formula; symmetry; theory; result
Sr2Au4ZnGa3 intermetallic; P-4m2; r2SCAN meta-GGA; "width of hyperbolic range 0.00 eV; mean interband ε2 from 800 to 2500 nm 33"
CsCaHCl2; P4/mmm; r²SCAN+rVV10 shifted to the HSE06 gap; "onset of direct absorption at 1 per μm 4.92 eV; theoretical onset above band gap 0.25 eV; onset of direct absorption at 10 per μm 5.15 eV; direct absorption at 589 nm 0.00 per μm; efficiency of an ideal solar cell 0.5 μm thick by direct absorption 0.0 %"
copper tin sulfide Cu3SnS4; I-42m; r2SCAN meta-GGA; "permittivity at 633 nm (ε1) 5.8; permittivity at 633 nm (ε2) 4.1"
MgPd2Al; P4/mmm; r2SCAN meta-GGA; "mean Bader basin volume (Mg) 5.6 Å³; mean Bader basin volume (Pd) 24.0 Å³; mean Bader basin volume (Al) 6.4 Å³"
FePt4 intermetallic; I4/m; r2SCAN meta-GGA; "states at Fermi level with spin-orbit coupling 1.05 per eV per atom; cohesive energy with spin-orbit coupling 5.22 eV/atom"
C15H13MnNO5; P-1; r²SCAN+rVV10; "shear modulus 11.2 GPa; Young's modulus 29.0 GPa; Poisson ratio 0.29; density 1.65 g/cm³; hydrostatic bulk modulus 19.5 GPa; universal anisotropy index 2.9"
ordered MnNiGe0.25Si0.75; Pm; r2SCAN meta-GGA; "plasma frequency 2.99 eV; rms Fermi velocity 3.72 ×10⁵ m/s; resistivity times mean free path 25.9 ×10⁻¹⁶ Ω m²; lowest plasma frequency 2.93 eV; highest plasma frequency 3.10 eV; resistivity times mean free path along best axis 24.3 ×10⁻¹⁶ Ω m²"
AlSbTe3; P2_1/m; HSE06 hybrid DFT; theoretical band gap 0.27 eV
Cs8Sb2Se; Immm; HSE06 hybrid DFT; "theoretical least direct gap 1.33 eV; theoretical band gap with spin-orbit coupling 1.02 eV; theoretical least direct gap with spin-orbit coupling 1.24 eV"
Ta4CrFe3 intermetallic; P4/mmm; r2SCAN meta-GGA; "magnetisation 0.22 T; spin polarisation at Fermi level 63 %"
C8H7CoN3OS2; P-1; r²SCAN+rVV10; "nearest neighbours (C–H) 1.08 Å; nearest neighbours (C–N) 1.17 Å; nearest neighbours (O–N) 1.34 Å; nearest neighbours (C–C) 1.38 Å; nearest neighbours (C–S) 1.63 Å; nearest neighbours (Co–N) 1.99 Å"
Ca2Pt5Ag5 intermetallic; Pmmm; r2SCAN meta-GGA; states at Fermi level with spin-orbit coupling 0.35 per eV per atom